Compound & Symmetry & System & Method & Remark & Valence band maximum below the vacuum level [eV] \\
\hline
LuH2Br & - & neutral Br vacancy defect in a sheet, supercell size: 32 atoms & r²SCAN & - & 4.21 \\
WMoS3Se & Pmn21 & sheet, 2 layers & LDA & doubtful & 5.91 \\
(110) Ti2FePtSb2 surface & I-42d & 8.5 Å thick & vdW-DF3-opt2 & - & 4.60 \\
PtSnMoS6 & P312 & sheet, 3 layers & HSE12s & doubtful: the cells may differ in a second way, such as a distortion that only some of them made, so their differences needn't come from the stated change & 5.97 \\
(11-20) LiBaP surface & P63/mmc & 11.2 Å thick & PBEsol+D3(BJ) & - & 3.06 \\
InAsS3 & - & freestanding sheet & mBEEF & - & 6.32 \\
(100) LiAg3Cl4 surface & I-42m & 11.6 Å thick & HSE06 & - & 8.22 \\
Sb2S3 & - & neutral S vacancy defect (site 2 of 3) in a sheet, supercell size: 30 atoms & r²SCAN & - & 5.01 \\
(11-20) RbMgSbBr6 surface & P312 & 14.1 Å thick & PBEsol & - & 6.67 \\
(110) K2Li2SnTe4 surface & Fmm2 & 4.3 Å thick & LDA & - & 5.28 \\
(100) KTlSe2 surface & I4/mcm & 12.0 Å thick & r²SCAN & - & 5.87 \\
SnSSe & P63mc & freestanding sheet, 4-layer slab & r2SCAN+D3(BJ) & doubtful & 6.67 \\
Ge4SSe3 & - & substitutional B impurity at the Ge site (site 3 of 4) in a sheet, 1 out of 16 & HSE06 & - & 3.54 \\
(110) KNa2Sb surface & Fm-3m & 8.2 Å thick & rev-vdW-DF2 & - & 3.52 \\
(100) Sn5SSe4 surface & I4/mmm & 8.4 Å thick & HISS & - & 5.10 \\
KTaO3 & C2/c & (110) surface, 7.8 Å film & vdW-DF & - & 4.93 \\
Ga3N2P & Imm2 & (100) surface, 8.5 Å film & r²SCAN & - & 5.61 \\
(100) SiGe surface & Fmmm & slab thickness 13.7 Å, H-passivated & r2SCAN+SOC & - & 4.46 \\
(11-20) LaCuS2 surface & P3m1 & 6.1 Å thick & LDA & - & 4.26 \\
(010) TiGeN2O surface & Cc & 12.0 Å thick & PBEsol & - & 5.26 \\
AsP3 & Pm & freestanding sheet, 3-layer slab & r²SCAN & doubtful & 5.08 \\
(100) RbAgHgTe2 surface & C2/m & 20.6 Å thick & HSE06 & - & 4.32 \\
(100) ZrNbNO3 surface & P21 & 14.9 Å thick & WC & - & 6.72 \\
Ga5PAs2Sb2 & I-4m2 & (100) surface, 8.2 Å film & PBEsol & - & 4.65 \\
(010) K3LaF6 surface & C2/m & 13.3 Å thick & PBEsol & - & 7.23 \\
TiSnS3Se & Imm2 & (110) surface, 10.1 Å film & HSE06 & - & 6.18 \\
(010) wolframite-type MgMoO4 surface & P2/c & 5.7 Å thick & HSE06 & - & 8.15 \\
SrAu2SiSe4 & I222 & (010) surface, 11.6 Å film & HISS & - & 6.09 \\
GaAlN2 & Pna21 & (100) surface, 8.2 Å film & EV93 & - & 5.12 \\
LiAlSi2O6 & C2/c & (001) surface, 4.9 Å film & PBEsol & - & 6.30 \\
CdClI & P21/m & freestanding sheet, 2-layer slab & r2SCAN+D3(BJ) & - & 6.67 \\
(100) RbCuO2 surface & Cmcm & 9.7 Å thick & LDA & - & 3.75 \\